Calculated properties

Q: What does PET-OMAD-S (machine-learned potential) give for the (100) surface of Au4Sn2Bi3 in C2/m (11.8 Å film)?
A: The surface energy σ is 0.3 J m⁻².

Task: estimate the BEEF-vdW result for Ta3VN3 in Fmm2, no. 42 (remark: doubtful: it includes the strain energy of another functional's geometry).
Answer: ΔH_mix relative to V4N3 (I4/mmm) and Ta4N3 (I4/mmm) 2.147 meV atom⁻¹

Task: estimate the r2SCAN+rVV10 result for the point defect Pd_{Ni} (site 1 of 2) in Ni3Al2 in Fdd2, no. 43 (1 in 18).
Answer: energy of substitution -0.2 eV

Task: estimate the r2SCAN meta-GGA result for SrRhZn(100) surface in P4/nmm, no. 129 (9.0 Å film).
Answer: surface energy σ 0.9 J m⁻²

Task: estimate the r2SCAN meta-GGA result for a neutral Nb vacancy in HfNbO4 in P-421m (24-atom cell).
Answer: mean radial displacement of the defect's first coordination shell (positive outward) 0.179 angstrom and largest host-atom relaxation distance 0.305 angstrom

Q: What does HSE06 hybrid DFT give for HfZrSn(100) surface in Pnma, no. 62 (11.7 Å film)?
A: The calculated E_g is 0.0 eV.

Task: estimate the r2SCAN meta-GGA result for Li substituting for Zn in Zn2TiO4 in Fd-3m (1 in 8) (remark: doubtful: the moment doesn't fit the electron count, so bands are partly filled on this k-mesh).
Answer: total magnetization of the cell 0.774 μ_B and maximum spin magnetic moment on a single atom 0.055 μ_B

Q: What does DFT (PBEsol) give for Zr3Mn2Zn(110) surface in P4/mmm, no. 123 (4.5 Å film)?
A: The surface energy σ is 1.8 J m⁻².

Q: What does HSE06 hybrid DFT give for a (10-10)-oriented slab of MgPd3Cu2 (about 7 Å thick ({211} on the underlying cubic axes), with Ag for the outermost Cu)?
A: The calculated E_g is 0.0 eV.

Q: What does mBEEF give for Al5P3As2(010) surface in Cm, no. 8 (5.9 Å film)?
A: The ionisation energy is 5.9 eV.

Q: What does DFT-LDA give for the neutral point defect V_{Ba} in BaZnIn3 in I4mm, no. 107 (25-atom cell)?
A: The density of states within about 0.4 eV of the Fermi energy is 0.418 states/eV per atom.

Q: What does HSE06 hybrid DFT give for Zr3InC(100) surface in C2/m, no. 12 (9.7 Å film)?
A: The work function φ is 3.7 eV.

Q: What does r2SCAN+D3(BJ) give for a sheet of HfVS2Se2 in Cm (1 layer)?
A: The cleavage energy is 0.4 J m⁻².

Task: estimate the HSE06 hybrid DFT result for Ag2Cu3Al8(110) surface in Cmmm, no. 65 (20.5 Å film).
Answer: calculated E_g 0.0 eV

Q: What does HSE06 hybrid DFT give for the point defect N_{O} in Sc9In3O2 in P-3m1, no. 164 (1 in 4)?
A: The density of states within about 0.4 eV of the Fermi energy is 0.737 states/eV per atom.

Q: What does r2SCAN meta-GGA give for a (10-10)-oriented slab of Hf6ZnSn2 (about 13 Å thick (on the ordered crystal's own axes))?
A: The work function φ is 4.1 eV.